First-principles data

transition-state theory on rev-vdW-DF2//r²SCAN+rVV10 run on amorphous HfO2 with 6.7 OH per nm², carrying the product of O-H* + MoOF4 → O-MoOF3* + HF, H2 adsorbed, 1.19 nm² cell, gas at 10 Pa (remark: not checked against measurements; one patch of a glass that a learned potential made; the precursor's own reaction is doubtful) finished: log10 of the equilibrium fractional coverage by the intact molecule, ignoring reactions (250 °C) = -7.9